Calculations on a complex of Mg on the Hf site and C on the O site in HfO2 in Pca21 (charge +1, spin 1/2, on the O site with 3 Hf at a mean 2.10 Å, about C1 symmetry, nucleus: Hf with 6 O at 2.10 to 2.26 Å and 1 C at 2.26 Å, 2.26 Å from the atom with the most spin) with HSE (remark: the electron may be partly the host's own; the isotropic part lacks core polarization) yield a Hf-177 isotropic HFCC of -9.04 MHz and an axial part (A∥ − A_iso)/2 of the ¹⁷⁷Hf hyperfine tensor of 4.58 MHz.

Calculations on a complex of Sr on the Hf site and Sr on the Hf site in HfZrO4 in Pc (polar orthorhombic phase, Hf and Zr in alternate (001) planes, charge -1, spin 1/2, about C1 symmetry, nucleus: Hf with 7 O at 2.04 to 2.28 Å, 3.11 Å from the atom with the most spin) with r2SCAN on HSE06 geometries (remark: this charge is never the stable one; the isotropic part lacks core polarization) yield a Hf-177 isotropic HFCC of -5.49 MHz and an axial part (A∥ − A_iso)/2 of the ¹⁷⁷Hf hyperfine tensor of -0.29 MHz.

Calculations on Zn on the Hf site in HfSiO4 in I41/amd (charge -1, spin 1/2, about Cs symmetry, nucleus: Hf with 8 O at 2.08 to 2.30 Å, 2.16 Å from the atom with the most spin) with HSE (remark: this charge is never the stable one; the isotropic part lacks core polarization) yield a Hf-177 isotropic HFCC of -15.0 MHz and an axial part (A∥ − A_iso)/2 of the ¹⁷⁷Hf hyperfine tensor of -0.38 MHz.